At the r2SCAN with HSE06's shift level, amorphous Ge₀.₁₃Te₀.₃Se₀.₄₇S₀.₁ (remark: a learned potential made the glass; this method failed a lab check: Tauc gap, between like materials) shows a calculated Tauc gap of 1.055 eV.

At the r2SCAN+U with HSE06's shift level, amorphous Si₀.₈₂La₀.₁₈O₁.₉₁ (remark: a learned potential made the glass) shows a calculated Tauc gap of 6.614 eV and a RI at 633 nm of 1.593.

At the r2SCAN with HSE06's shift level, amorphous In₀.₀₅Te₀.₄Se₀.₅₅ shows a calculated Tauc gap of 0.871 eV.

According to r2SCAN with HSE06's shift, amorphous Sb29Ge9Te62 (remark: a learned potential made the glass; this method failed a lab check: Tauc gap, between like materials) has a calculated Tauc gap of 0.713 eV.

According to r2SCAN with HSE06's shift, amorphous Sb₀.₂₄Te₀.₄₆Se₀.₃ has a calculated Tauc gap of 0.911 eV and a RI at 1550 nm of 3.917.

At the r2SCAN with HSE06's shift level, amorphous Sb₀.₁₇Se₀.₈₃ shows a calculated Tauc gap of 1.496 eV and a RI at 1550 nm of 2.793.

According to r2SCAN with HSE06's shift, amorphous Ga₀.₁₇Se₀.₈₃ has a calculated Tauc gap of 1.350 eV.

At the r2SCAN with HSE06's shift level, amorphous As₀.₁₅Sb₀.₁₉Se₀.₆₆ shows a calculated Tauc gap of 1.504 eV and a RI at 1550 nm of 2.961.

According to r2SCAN with HSE06's shift, amorphous As22Te78 has a calculated Tauc gap of 0.741 eV and a RI at 1550 nm of 4.238.

At the r2SCAN with HSE06's shift level, amorphous Sn₀.₀₅Ge₀.₂₆As₀.₁₉Te₀.₅ (remark: a learned potential made the glass; this method failed a lab check: Tauc gap, between like materials) shows a calculated Tauc gap of 0.547 eV.

According to r2SCAN with HSE06's shift, amorphous Ge₀.₂Sb₀.₂₉Te₀.₄₄Se₀.₀₇ (remark: a learned potential made the glass; this method failed a lab check: Tauc gap, between like materials) has a calculated Tauc gap of 0.500 eV.

According to r2SCAN+U with HSE06's shift, amorphous SiBLaOxNy (Si:B:La = 62:31:7, O:N = 62:38) (remark: a learned potential made the glass) has a calculated Tauc gap of 4.879 eV and a RI at 633 nm of 1.731.

According to r2SCAN with HSE06's shift, amorphous Ga₀.₀₇Sb₀.₁₇Se₀.₇₆ has a calculated Tauc gap of 1.473 eV and a RI at 1550 nm of 2.894.

According to r2SCAN+U with HSE06's shift, amorphous B₀.₆₇Si₀.₂₃La₀.₁O₁.₆₁₅ (remark: a learned potential made the glass) has a calculated Tauc gap of 6.844 eV and a RI at 633 nm of 1.552.

According to r2SCAN with HSE06's shift, amorphous Sn₀.₁₁Ge₀.₂₈Te₀.₆₁ (remark: a learned potential made the glass; this method failed a lab check: Tauc gap, between like materials) has a calculated Tauc gap of 0.324 eV.

At the r2SCAN with HSE06's shift level, amorphous Ge–Te (25 at.% Ge and 75 at.% Te) (remark: a learned potential made the glass; this method failed a lab check: Tauc gap, between like materials) shows a calculated Tauc gap of 0.645 eV.

At the r2SCAN with HSE06's shift level, amorphous Ge₀.₃₆Sb₀.₃Te₀.₃₄ (remark: a learned potential made the glass; this method failed a lab check: Tauc gap, between like materials) shows a calculated Tauc gap of 0.385 eV.

According to r2SCAN with HSE06's shift, amorphous Ge₀.₃₁Sb₀.₂₉S₀.₄ (remark: a learned potential made the glass; this method failed a lab check: Tauc gap, between like materials) has a calculated Tauc gap of 0.743 eV.

According to r2SCAN with HSE06's shift, amorphous As₀.₁Te₀.₂₈Se₀.₆₂ has a calculated Tauc gap of 1.150 eV and a RI at 1550 nm of 3.058.

At the r2SCAN with HSE06's shift level, amorphous In₀.₁₉Te₀.₈₁ shows a calculated Tauc gap of 0.841 eV and a RI at 1550 nm of 4.035.

According to r2SCAN+U with HSE06's shift, amorphous Al67La26Si7 oxide (remark: a learned potential made the glass) has a calculated Tauc gap of 5.964 eV and a RI at 633 nm of 1.763.